Compound & System & Method & Remark & Area-normalized excess energy ΔE/2A (average of both faces, relative to the crystal and free NH3 and H2O at 0 K) [J m-2] & Energy with respect to the bulk monoclinic (P21/c) phase and isolated NH3 and H2O molecules at 0 K [meV per cation] \\
\hline
a free-standing (011) film of 8 cation layers cut from polar orthorhombic (Pca21) HfO2 & polar axis c, with 3 × (O replaced by NH) on each face per 37 Å² cell & r²SCAN+rVV10 & not checked against measurements; includes the effect of the field from its faces' net charge & 3.402 & 1030.4 \\